Computed values

At the PET-OMat-S (machine-learned potential) level, Mg_Cu in NaCuHf2Se5 (space group P2_1/m) (on 1 of 4 sublattice sites) shows an energy of substitution of -0.61 eV.
According to PBEsol+DMFT, Bi substituting for Ti (site 2 of 2) in TiAl3 (space group I4/mmm) (12.5% Bi) has a maximum long-time d-shell magnetic moment in the paramagnetic phase of 0.164 Bohr magnetons and a maximum instantaneous local moment of a d shell of 1.674 Bohr magnetons.
At the HSE03 level, Pb substituting for Ti in TiAl2 (space group C2/m) (1 in 18) shows a density of states within about 0.4 eV of the Fermi energy of 0.390 states/eV per atom.
According to BEEF-vdW, LuScH2O2Se2 (space group Pm) (remark: doubtful: it includes the strain energy of another functional's geometry) has a mixing enthalpy with respect to P21/m LuHOSe and P21/m ScHOSe of 6.121 meV atom⁻¹.
At the r2SCAN+rVV10 level, V3Ru4Ni (space group I4/mmm) shows a volume of 12.9 Å^3/atom.
According to r²SCAN, neutral O_i in Y3Ni2AuIn3 (space group P31m) (27-atom simulation cell, with respect to the elemental phases) has a formation energy of -4.34 eV.
At the rMS-RPBEl level, a (101)-oriented surface of Nb4CoAs (space group P4/mcc) (t_film = 7.8 Å) shows a density of states within about 0.2 eV of the Fermi energy of 0.888 states/eV per atom.
At the r²SCAN level, Ti2InN (space group P63/mmc) shows a density of states within about 0.4 eV of the Fermi energy of 0.512 states/eV per atom.
At the PBEsol+DMFT level, ε-Fe shows a maximum long-time d-shell magnetic moment in the paramagnetic phase of 0.310 Bohr magnetons and a maximum instantaneous local moment of a d shell of 1.850 Bohr magnetons.
At the r²SCAN level, ordered InTe0.5S0.5 (space group Pmn2_1) (remark: doubtful: it relaxed to a cell whose proportions differ from the given one's by over 8%) shows an orientationally averaged effective hole mass (harmonic average) of 0.724 mₑ, a Hill shear modulus of 14.66 GPa, a VRH-averaged elastic modulus E of 35.56 GPa, a maximum zone-centre phonon frequency ω_max of the modelled cell of 306.7 cm-1, a mixing enthalpy with respect to Pnnm InS and Pnnm InTe of 22.33 meV atom⁻¹ and a ν (Hill average) of 0.213.
According to r2SCAN+D3(BJ), a (10-10)-oriented surface of Sc2Pd3Al (space group P-3m1) (t_film = 11.7 Å) has a surface energy per unit area of 1.91 J m-2.
At the PBEsol level, Ag_Pd (next to 6 Au, 2 Cr and 4 Pd) in CrPd3Au2 (space group P2/m) (on 1 of 12 sublattice sites) shows a density of states within about 0.4 eV of the Fermi energy of 0.828 states/eV per atom, a total spin magnetic moment of the cell of 0.000 Bohr magnetons and a largest atomic spin magnetic moment of 3.258 Bohr magnetons.
According to SevenNet-0 (machine-learned potential), Sc3NiGa3Ge2 (space group P-62m) has a Hill shear modulus of 23.85 GPa, a VRH-averaged elastic modulus E of 65.84 GPa, an elastic modulus C11 of 123.1 GPa, an elastic modulus C12 of 85.32 GPa, an elastic modulus C13 of 71.57 GPa and an elastic modulus C33 of 125.1 GPa.
According to r²SCAN, a (10-10)-oriented surface of LaRhSn (space group P-62m) (t_film = 6.4 Å) has a surface energy per unit area of 1.10 J m-2.
According to LDA, neutral P_Sb (next to 4 Ga) in ordered Ga0.75Al0.25P0.5Sb0.5 (space group Pm) (32-atom simulation cell, with respect to the elemental phases) (remark: doubtful: it includes the strain energy of another functional's geometry) has a formation energy of -0.36 eV.
At the PBEsol level, neutral V_Sb (site 1 of 7) in In6AlSb7 (space group P1) (28 atoms/cell) shows an average outward displacement of the defect's nearest neighbors of -0.299 Å and a displacement d_max of the most displaced host atom of 1.050 Å.